Computed values

[r2SCAN] La₄Ge₂As [I4̄2d], silicon at the arsenic position (Si_As), substitution level 1/4: N(E) within ~0.4 eV of E_F = 0.672 states/eV per atom
[r2SCAN] Ca3CuN2S [P4/mmm]: N(E) within ~0.4 eV of E_F = 0.296 states/eV per atom, spin polarisation of the electronic states near the Fermi level = -73.03 %, maximum local spin moment = 0.314 μ_B
[WC] ordered Mo₃Sb₀.₅As₀.₅ [Pm3̄]: N(E) within ~0.4 eV of E_F = 0.709 states/eV per atom
[HSE06] Sc4GaC2Sb [P-6m2], neutral Sb vacancy, 32-atom cell: N(E) within ~0.4 eV of E_F = 0.243 states/eV per atom
[r2SCAN+SOC] Nb₄GaC₂ [R3̄m], neutral niobium vacancy (V_Nb) (site 2 of 2), 28-atom host supercell: N(E) within ~0.4 eV of E_F = 0.406 states/eV per atom
[PBEsol] A15 trivanadium silicide [Pm3̄n], beryllium at the silicon position (Be_Si), substitution level 1/8: N(E) within ~0.4 eV of E_F = 1.295 states/eV per atom
[r2SCAN] Au2InAl3 [P-4m2], neutral Au-on-In antisite, 24-atom cell: N(E) within ~0.4 eV of E_F = 0.304 states/eV per atom
[r2SCAN] Nb₄VSi₃ [C2/c], neutral silicon vacancy (Vac_Si) (next to 8 Nb and 2 V), 32-atom host supercell: N(E) within ~0.4 eV of E_F = 0.615 states/eV per atom